First-principles data

ErNaCl4 (space group #13)
functional: r2SCAN and r2SCAN+rVV10
static dielectric constant: 6.3

NiZnMgF6 (space group #163)
functional: r2SCAN+U
mean phonon frequency (Mg): 352 cm-1
mean phonon frequency (Zn): 193 cm-1
mean phonon frequency (Ni): 224 cm-1
mean phonon frequency (F): 311 cm-1